DFT results

[RPBE ΔSCF on r2SCAN+rVV10 geometries] clean Mo(110) surface, surface Mo atom (bonded to H and 10 Mo, and to Si of the adsorbate; 0.1 Å above the adsorbate-free surface's top heavy atom; one of 3 alike) beside reacted SiH3(NiPr2) (split into C6H16NSi (on Mo) and H (on Mo)), coverage 0.89 per nm² (remark: its lab check passed, but had no case like this; other products may be lower): core-level Mo 3d5/2 binding energy (from the Fermi level, calibrated to one measured line) = 227.65 eV, core-level Mo 3d5/2 binding-energy shift (relative to the substrate's own line) = -0.25 eV